First-principles data

* amorphous oxide of Ga and Zn in the atomic ratio 1:2, O atom (bonded to 4 Zn; 3.41 Å from the defect) at an O vacancy (charge 0; the missing O was bonded to 1 Ga and 3 Zn; nearest metals Zn at 1.4 Å, Ga at 1.7 Å, Zn at 1.9 Å, Zn at 2.4 Å and Zn at 3.4 Å): r2SCAN (remark: not checked against measurements; a learned potential made the glass; with the core hole its sign may differ) initial-state O 1s binding-energy shift (relative to its element's mean in the defect-free film) 0.01 eV, initial-state O 1s binding-energy shift (relative to the same atom without the defect) 0.10 eV
* amorphous InGaZnO4, O atom (bonded to 1 Ga and 3 Zn; 3.83 Å from the defect) at an O vacancy holding one H (charge -1; as H on metal; the missing O was bonded to 2 In, 1 Ga and 1 Zn; nearest metals In at 1.8 Å, Zn at 1.9 Å, Ga at 2.3 Å, In at 2.6 Å and Zn at 3.0 Å): r2SCAN (remark: not checked against measurements; a learned potential made the glass; it may ionize in a larger cell; metals trap two of the electrons, and in HSE06 such forms are almost never as stable as charge +1; without the cell's charged background, about 0.2 eV higher per unit of positive charge; with the core hole its sign may differ) initial-state O 1s binding-energy shift (relative to its element's mean in the defect-free film) 0.19 eV, initial-state O 1s binding-energy shift (relative to the same atom without the defect) 0.01 eV
* amorphous oxide of In and Ga in the atomic ratio 2:1, O atom (bonded to 2 In and 1 Ga; to 4 In without the defect; 2.20 Å from the defect) at interstitial H (charge -1; as a hydroxyl; nearest metals In at 2.5 Å, Ga at 2.7 Å, In at 2.8 Å, In at 2.8 Å and Ga at 2.9 Å): r2SCAN (remark: not checked against measurements; a learned potential made the glass; it may ionize in a larger cell; metals trap two of the electrons, and in HSE06 such forms are almost never as stable as charge +1; includes a lasting rearrangement of the glass; without the cell's charged background, about 0.2 eV higher per unit of positive charge; with the core hole its sign may differ) initial-state O 1s binding-energy shift (relative to its element's mean in the defect-free film) -0.23 eV, initial-state O 1s binding-energy shift (relative to the same atom without the defect) -0.42 eV
* amorphous mixed oxide of indium, gallium and zinc in the atomic proportions 2:3:1, O atom (bonded to 1 In, 2 Ga and 1 Zn; to 2 Ga and 1 Zn without the defect; 3.25 Å from the defect) at an O vacancy (charge +2; the missing O was bonded to 2 In, 1 Ga and 1 Zn; nearest metals In at 2.3 Å, In at 2.6 Å, Zn at 2.7 Å, Ga at 2.7 Å and In at 3.4 Å): r2SCAN (remark: not checked against measurements; a learned potential made the glass; without the cell's charged background, about 0.2 eV higher per unit of positive charge; with the core hole its sign may differ) initial-state O 1s binding-energy shift (relative to its element's mean in the defect-free film) 0.43 eV, initial-state O 1s binding-energy shift (relative to the same atom without the defect) 0.64 eV
* amorphous mixed oxide of indium, gallium and zinc in the atomic proportions 1:4:1, O atom (bonded to 1 In and 2 Ga; 3.12 Å from the defect) at an O vacancy (charge 0; the missing O was bonded to 2 Ga; nearest metals Ga at 1.7 Å, Ga at 1.7 Å, Zn at 2.7 Å, Ga at 2.9 Å and Zn at 3.1 Å): r2SCAN (remark: not checked against measurements; a learned potential made the glass; with the core hole its sign may differ) initial-state O 1s binding-energy shift (relative to its element's mean in the defect-free film) -0.15 eV, initial-state O 1s binding-energy shift (relative to the same atom without the defect) 0.01 eV
* amorphous oxide of In and Zn in the atomic ratio 2:1, O atom (neighbours In at 2.12 Å (which has 5 O), In at 2.13 Å (5 O), In at 2.42 Å (5 O), In at 2.49 Å (6 O); 2.44 Å from the defect) at an O vacancy (charge +2; the missing O was bonded to 4 In; nearest metals In at 2.4 Å, In at 2.4 Å, In at 2.7 Å, In at 2.9 Å and Zn at 3.6 Å): r2SCAN (remark: not checked against measurements; a learned potential made the glass; without the cell's charged background, about 0.2 eV higher per unit of positive charge; with the core hole its sign may differ) initial-state O 1s binding-energy shift (relative to its element's mean in the defect-free film) 0.19 eV, initial-state O 1s binding-energy shift (relative to the same atom without the defect) 0.67 eV
* amorphous mixed oxide of indium, gallium and zinc in the atomic proportions 2:1:3, O atom (bonded to 1 In, 1 Ga and 1 Zn; 2.66 Å from the defect) at interstitial H (charge -1; as H on metal; nearest metals Zn at 1.6 Å, Zn at 1.7 Å, Zn at 2.8 Å, Zn at 2.8 Å and Ga at 3.0 Å): r2SCAN (remark: not checked against measurements; a learned potential made the glass; usually not the lowest form at this charge; without the cell's charged background, about 0.2 eV higher per unit of positive charge; with the core hole its sign may differ) initial-state O 1s binding-energy shift (relative to its element's mean in the defect-free film) -0.38 eV, initial-state O 1s binding-energy shift (relative to the same atom without the defect) -0.05 eV
* amorphous oxide of In and Ga in the atomic ratio 1:2, O atom (bonded to 1 In and 2 Ga; 3.09 Å from the defect) at interstitial H (charge -1; as H on metal; nearest metals Ga at 1.5 Å, Ga at 2.8 Å, Ga at 3.0 Å, Ga at 3.3 Å and In at 3.4 Å): r2SCAN (remark: not checked against measurements; a learned potential made the glass; usually not the lowest form at this charge; without the cell's charged background, about 0.2 eV higher per unit of positive charge; with the core hole its sign may differ) initial-state O 1s binding-energy shift (relative to its element's mean in the defect-free film) 0.12 eV, initial-state O 1s binding-energy shift (relative to the same atom without the defect) 0.24 eV